Calculations on the reaction Ru(EtCp)2 → C14H17Ru* + H* (by C-H scission, with the H going to the surface's O; Ru(EtCp)2 = bis(ethylcyclopentadienyl)ruthenium) at a full inhibitor layer of aniline (bound by aniline → C6H6N* + ½ H2; 4.0 per nm²), less one molecule per cell, on (0001) face of ruthenium with atomic oxygen adsorbed in one of every four hcp hollows (2×2 periodicity) (1.76 nm² surface unit cell) with r2SCAN+rVV10 (remark: not checked against measurements; an unconfirmed saddle) yield a ΔE‡ relative to the separated reactants of 0.23 eV, an energy barrier with respect to the adsorbed state of 1.11 eV and an E_TS(inhibited) − E_TS(uninhibited), each at its best site of 1.05 eV.

Calculations on N2H4 adsorbed on a full inhibitor layer of acetic acid (bound by AcOH + OH* → C2H3O2* + H2O; 0.7 per nm²) on methylated amorphous SiO2 with 2.8 Si-CH3/nm² and 1.4 OH/nm² (model of SiOCH) (1.45 nm² surface unit cell, gas-phase pressure of 10 Pa) with transition-state theory on r2SCAN+rVV10 (remark: this method missed its lab check on layers' densities and losses; one patch of a glass that a learned potential made; the slab may have a lower form) yield a log₁₀ of the equilibrium fractional surface coverage of the undissociated molecule at 250 °C, reactions excluded of -8.4.